DFT results

* Cu<sub>2</sub>Co in P-3m1, at 4 GPa: EAM (force field) volume per atom 11.3 Å³ per atom
* ZnHgTe<sub>2</sub> in P3m1: DFT-PBEsol unit-cell edge length a 4.435 angstrom, c-axis lattice parameter 7.326 angstrom, density 6.936 g/cm^3, mean NN distance 2.685 angstrom, shortest Hg nearest-neighbour distance 2.787 angstrom, maximum first-shell Hg–neighbour separation r<sub>max</sub> 2.795 angstrom